low-density non-crystalline InGaZnO4 (mass density 4.75 g/cm³), Zn atom (neighbours O at 1.83, 1.85 and 2.40 Å; nearest metal In at 2.80 Å; 2.42 Å from the defect) at an O vacancy holding one H (charge 0; as H on metal; the missing O was bonded to 2 In and 1 Zn; nearest metals In at 1.6 Å, Zn at 2.4 Å, In at 2.4 Å, Ga at 3.0 Å and In at 3.7 Å); HSE06 on r2SCAN geometries (remark: not checked against measurements; a learned potential made the glass; it may ionize in a larger cell; the isotropic part lacks core polarization; this form is never the stable one in HSE06); ⁶⁷Zn isotropic hf coupling 125 MHz; smallest-magnitude principal component of the zinc-67 hyperfine interaction 112 MHz; principal value of A(⁶⁷Zn) with the second-largest magnitude 119 MHz; principal value of A(⁶⁷Zn) with the largest magnitude 142 MHz
amorphous In-Ga-Zn-O (In:Ga:Zn = 1:3:6), Zn atom (neighbours O at 1.88, 1.93 and 1.98 Å; nearest metal Ga at 2.66 Å; 4.66 Å from the defect) with the most spin in its sphere at an O vacancy holding one H (charge 0; as H on metal; the missing O was bonded to 2 Ga and 1 Zn; nearest metals Ga at 1.7 Å, Zn at 2.0 Å, Ga at 2.3 Å, Zn at 3.2 Å and Ga at 3.3 Å); LAK on r2SCAN geometries (remark: not checked against measurements; a learned potential made the glass; the isotropic part lacks core polarization; this form is never the stable one in HSE06); ⁶⁷Zn isotropic hf coupling 310 MHz; smallest-magnitude principal component of the zinc-67 hyperfine interaction 296 MHz; principal value of A(⁶⁷Zn) with the second-largest magnitude 297 MHz; principal value of A(⁶⁷Zn) with the largest magnitude 339 MHz